First-principles data

r²SCAN gives Na2SiS3 (P21/c) an energy of formation of -1.19 eV per atom.
r2SCAN+U gives triclinic CrTi5(PO4)6 (P1) an energy of formation of -2.77 eV per atom.
r²SCAN predicts that Mg3MoPt12 (P4/mmm) has an energy of formation of -0.56 eV per atom.
r²SCAN predicts that orthorhombic FePd8In2 (Immm) has an energy of formation of -0.32 eV per atom.
r2SCAN+rVV10 gives orthorhombic CaAl2Te4 (Cccm) an energy of formation of -0.92 eV per atom.
r2SCAN+rVV10 gives monoclinic Li2PaSn3Se6 (C2/m) an energy of formation of -0.95 eV per atom.
r²SCAN gives Am6Mg7H26 (C2/m) an energy of formation of -0.40 eV per atom.
r2SCAN+rVV10 predicts that hexagonal CsCeTeS (P-6m2) has an energy of formation of -1.88 eV per atom.
r²SCAN predicts that monoclinic Ca2Ti6O11N2 (Cm) has an energy of formation of -3.05 eV per atom.
r²SCAN predicts that Rh2Bi3 (P63/mmc) has an energy of formation of -0.11 eV per atom.
r²SCAN predicts that orthorhombic Ag2Au4Al (Cmmm) has an energy of formation of -0.10 eV per atom.
r²SCAN predicts that orthorhombic Cr3NiB3 (Cmcm) has an energy of formation of -0.34 eV per atom.
r²SCAN gives tetragonal NiAu (P4/nmm) an energy of formation of 0.09 eV per atom.
r²SCAN predicts that Ba2La3Sn4 (P21/c) has an energy of formation of -0.90 eV per atom.
r²SCAN predicts that monoclinic Ba3Ga2Si4 (C2/m) has an energy of formation of -0.51 eV per atom.
r2SCAN+rVV10 gives trigonal Hg3GeSe2F6 (P-3m1) an energy of formation of -1.69 eV per atom.
r²SCAN gives tetragonal Ba2ZnSn7 (P-4m2) an energy of formation of -0.32 eV per atom.
r2SCAN+rVV10 predicts that triclinic C24H38N4NiO4P2S4 (P-1) has an energy of formation of -0.23 eV per atom.
r2SCAN+U gives monoclinic Li4Cr2Si3O10 (C2/c) an energy of formation of -2.62 eV per atom.
r2SCAN+rVV10 predicts that hexagonal Gd5Bi3 (P63/mcm) has an energy of formation of -0.91 eV per atom.
r²SCAN predicts that FeNiPd14 (Amm2) has an energy of formation of -0.03 eV per atom.
r²SCAN gives orthorhombic Ti12AlSn3 (Pmmm) an energy of formation of -0.31 eV per atom.
r²SCAN predicts that orthorhombic CoPt2 (Immm) has an energy of formation of -0.10 eV per atom.
r2SCAN+U predicts that orthorhombic ThNp2F11 (Ibam) has an energy of formation of -4.14 eV per atom.
r²SCAN predicts that trigonal SrTi(AsO4)2 (P-3) has an energy of formation of -2.23 eV per atom.
r²SCAN gives Y3Pd4Al7 (C2/m) an energy of formation of -0.83 eV per atom.
r²SCAN predicts that cubic PuZrF6 (Fm-3m) has an energy of formation of -3.83 eV per atom.
r2SCAN+rVV10 predicts that orthorhombic CsCe2CuS4 (Cmcm) has an energy of formation of -1.91 eV per atom.
r2SCAN+rVV10 gives trigonal TlCaLaBr6 (P-31c) an energy of formation of -1.95 eV per atom.
r2SCAN+rVV10 predicts that monoclinic LiInSnCl4 (P21/m) has an energy of formation of -1.36 eV per atom.
r²SCAN gives monoclinic BiBO3 (P2/c) an energy of formation of -1.96 eV per atom.
r²SCAN gives delta-Eu2Si2O7 (Pnma) an energy of formation of -3.16 eV per atom.